Calculations on a surface Hf atom (bonded to 5 F and O, and to N of the adsorbate; 0.1 Å below the adsorbate-free surface's top heavy atom) beside intact adsorbed SiMe3(NMe2) on fluorinated monoclinic HfO₂(-111) surface (18.3 F/nm²) (surface concentration Γ = 0.76 nm⁻²) with r²SCAN on r²SCAN+rVV10 geometries (remark: the surface is metastable, as it has a lower form; a bond of the surface opens) yield a ground-state QTAIM charge of Hf of 2.72 e and a Hf Bader charge (core-hole state, incl. hole charge) of 2.88 e.